With DFT (r2SCAN), we obtain for AuIn₂Mg₄ (No. 139) a shear modulus of 23.9 GPa, a Young's modulus of 62.3 GPa, a Poisson ratio of 0.31, a density of 5.60 g/cm³, a hydrostatic bulk modulus of 53.4 GPa and a universal anisotropy index of 0.16.